harmonic transition-state theory on rev-vdW-DF2 predicts that the reaction CH3CHOH* → CH2CHOH* + H* on Ru(0001) (remark: this method missed its lab check on barriers) has a decadic logarithm of the forward rate coefficient in s⁻¹ at 200 °C of 9.6, a decadic logarithm of the forward rate coefficient in s⁻¹ at 300 °C of 10.2, a decadic logarithm of the forward rate coefficient in s⁻¹ at 400 °C of 10.7 and a log₁₀(k_−1/s⁻¹), reverse step, per site with θ = 1 for each reacting adsorbate, T = 300 °C of 5.7. harmonic transition-state theory on RPBE//rev-vdW-DF2 gives the reaction Mo((CH3)3CN)2(N(CH3)2)2* → Mo((CH3)3CN)2(CH3NCH2)(N(CH3)2)* + H* on Mo(110) precovered with 3.4 C2H5 per nm² (supercell area of 1.75 nm²) (remark: the layer rearranges into a higher form than its reference, and a lower one may exist; may be too fast, as any rise to the separated fragments isn't counted; the reactant is unbound in this method, so this means little) a decadic logarithm of the forward rate coefficient in s⁻¹ at 200 °C of 8.3, a decadic logarithm of the forward rate coefficient in s⁻¹ at 300 °C of 9.2 and a decadic logarithm of the forward rate coefficient in s⁻¹ at 400 °C of 9.8. harmonic transition-state theory on optB88-vdW//rev-vdW-DF2 predicts that the reaction SiHCl3* → SiCl3* + H* on Rh(111) (remark: the same calculation in rev-vdW-DF2 missed its lab check on barriers; it probably has a faster way to split; no saddle, as the path falls straight to the products) has a decadic logarithm of the forward rate coefficient in s⁻¹ at 200 °C of 10.9, a decadic logarithm of the forward rate coefficient in s⁻¹ at 300 °C of 11.1, a decadic logarithm of the forward rate coefficient in s⁻¹ at 400 °C of 11.3, a log₁₀(k_−1/s⁻¹), reverse step, per site with θ = 1 for each reacting adsorbate, T = 300 °C of -2.6 and a reactive sticking coefficient at 300 °C (log10) of -0.1. harmonic transition-state theory on optB88-vdW//rev-vdW-DF2 predicts that the surface reaction SiI4(ad) → SiI3(ad) + I(ad) on the Si termination of tetragonal MoSi2(112) in the presence of preadsorbed Si (7.3 atoms per nm²) (supercell area of 1.24 nm²) (remark: the same calculation in rev-vdW-DF2 missed its lab check on clean surfaces' barriers; the search may have missed a lower arrangement of the layer) has a decadic logarithm of the forward rate coefficient in s⁻¹ at 200 °C of 9.3, a decadic logarithm of the forward rate coefficient in s⁻¹ at 300 °C of 10.0, a decadic logarithm of the forward rate coefficient in s⁻¹ at 400 °C of 10.4 and a reactive sticking coefficient at 300 °C (log10) of 0.0. harmonic transition-state theory on RPBE//rev-vdW-DF2 predicts that the B-transfer step from adsorbed BNB to the Ir(211) surface, BNB* → BN* + B* has a decadic logarithm of the forward rate coefficient in s⁻¹ at 200 °C of 0.4, a decadic logarithm of the forward rate coefficient in s⁻¹ at 300 °C of 2.6, a decadic logarithm of the forward rate coefficient in s⁻¹ at 400 °C of 4.1 and a log₁₀(k_−1/s⁻¹), reverse step, per site with θ = 1 for each reacting adsorbate, T = 300 °C of -2.5.